Compound & Space group & Case & Theory & Remark & Surface energy σ [J m⁻²] \\
\hline
rhombohedral Sn₆CrGe₆Te₁₃ & R3, no. 146 & (10-11) surface & r2SCAN & - & 0.22 \\
tetragonal palladium aluminum oxide PdAlO₄ & I4₁md, no. 109 & (100) surface & r2SCAN & - & 1.06 \\
trigonal aluminum tantalum nitride Al₄TaN₅ & P3m1, no. 156 & (01-11) surface & r2SCAN & may be polar & 2.09 \\
zinc silicate phase II & - & (101) surface & r2SCAN+rVV10 & - & 1.32 \\
monoclinic Fe-Ga compound Fe₈Ga & C2/m, no. 12 & (11-1) surface & r2SCAN & - & 2.50 \\
orthorhombic thallium silver iodide Tl₃AgI₄ & Pmmn, no. 59 & (103) surface & r2SCAN+rVV10 & - & 0.25 \\
orthorhombic V-Ni-Cu compound V₃Ni₁₃Cu₂ & Cmmm, no. 65 & (010) surface & r2SCAN & - & 2.11 \\
tetragonal In₂Mg₁₃PbAg₄Te₂₀ & I-4, no. 82 & (100) surface & r2SCAN & - & 0.50 \\
Ti14W4B4C17 & R-3m & (0001) surface & PBEsol & - & 1.11 \\
monoclinic DyICl₂ & C2/m, no. 12 & (001) surface & r2SCAN+rVV10 & - & 0.09 \\
tetragonal cesium tin tungsten nitride Cs₂SnWN₄ & I-4, no. 82 & (213) surface & r2SCAN+rVV10 & may be polar & 1.10 \\
monoclinic silver gold aluminum oxide AgAuAl₂O₄ & P2/m, no. 10 & (100) surface & r2SCAN & - & 1.04 \\
Os4TlSb12 & Im-3 & (110) surface & r2SCAN & - & 0.87 \\
orthorhombic ordered Mg₀.₇₅Cd₀.₂₅VF₄ & Cmmm, no. 65 & (100) surface & r2SCAN+U & - & 0.68 \\
orthorhombic SnP₂N₄ & Pna2₁, no. 33 & (011) surface & r2SCAN+rVV10 & - & 1.42 \\
orthorhombic lithium titanium tantalum nitride LiTiTa₃N₅ & Pmm2, no. 25 & (001) surface & r2SCAN & - & 2.23 \\
orthorhombic Ba₂Sb₂O₇ & Imma, no. 74 & (100) surface & r2SCAN & - & 1.55 \\
triclinic bismuth titanium oxide Bi₈Ti₁₆O₄₃ & P1, no. 1 & (011) surface & r2SCAN & may be polar & 0.97 \\
BaCu2P4 & Fddd & (100) surface & r2SCAN & - & 0.63 \\
orthorhombic yttrium technetium silicide YTcSi₂ & Cmcm, no. 63 & (170) surface & r2SCAN & - & 1.57 \\
triclinic In₁₄NiGe₆S₂₈ & P-1, no. 2 & (011) surface & r2SCAN & perhaps lowered by a distortion & 0.21 \\
monoclinic Mg₅O₄Te & C2, no. 5 & (021) surface & r2SCAN & perhaps lowered by a distortion & 0.39 \\
rhombohedral cobalt gallium aluminum oxide CoGaAl₂O₆ & R3, no. 146 & (0001) surface, no spin & r2SCAN & - & 1.50 \\
orthorhombic Mo-Ga compound MoGa₂ & Fddd, no. 70 & (311) surface & r2SCAN & - & 1.57 \\